Calculated properties

crystal, space group, system, method, remark, result
FeCoB, Fmmm, "Mn substituting for Fe, 1 in 12", DFT (PBEsol), -, N(E) within ~0.4 eV of EF 0.880 states/eV per atom; spin polarization around the Fermi energy -23.73 %; net μ_spin per cell 31.69 Bohr magnetons; largest local magnetic moment (spin contribution) 1.788 Bohr magnetons
Rb2IrF6, "P-3m1, #164", "neutral native F interstitial, 27 atoms per supercell", r2SCAN meta-GGA, doubtful, N(E) within ~0.4 eV of EF 0.142 states/eV per atom; spin polarization around the Fermi energy -84.66 %
PdPtGe2, "Pmc2_1, #26", -, DFT (PBEsol), -, N(E) within ~0.4 eV of EF 0.283 states/eV per atom
MnP-type palladium monogermanide, "Pnma, #62", "(010) facet, 7.2 Å thick film", DFT (PBEsol), -, N(E) within ~0.4 eV of EF 0.430 states/eV per atom
Ga2Al3, "C2/m, #12", -, r2SCAN+D3(BJ)-ATM, doubtful, N(E) within ~0.4 eV of EF 0.333 states/eV per atom
TiNi2Al3, P-3m1, "neutral Ni vacancy, 24-atom cell", DFT (PBEsol), -, N(E) within ~0.4 eV of EF 0.757 states/eV per atom
alpha-thorium disilicide, -, "substitutional La impurity at the Th site, 25% La doping", AM05, -, N(E) within ~0.4 eV of EF 0.646 states/eV per atom
Pt7Au, "Fm-3m, #225", -, DFT (PBE), -, N(E) within ~0.4 eV of EF 1.286 states/eV per atom
delta-AuSn, P63/mmc, "neutral Au vacancy, 32-atom cell", r2SCAN+rVV10, -, N(E) within ~0.4 eV of EF 0.338 states/eV per atom
TiHfCN, "R3m, #160", -, r2SCAN meta-GGA, -, N(E) within ~0.4 eV of EF 0.276 states/eV per atom
Ru3Ga, P63/mmc, "Si substituting for Ga, 1 in 6", DFT (PBE), -, N(E) within ~0.4 eV of EF 1.308 states/eV per atom; spin polarization around the Fermi energy 1.80 %; net μ_spin per cell 3.29 Bohr magnetons; largest local magnetic moment (spin contribution) 0.225 Bohr magnetons
PdCu3, P4/mmm, under -2% of biaxial strain in the (001) plane, r2SCAN+rVV10, -, N(E) within ~0.4 eV of EF 0.307 states/eV per atom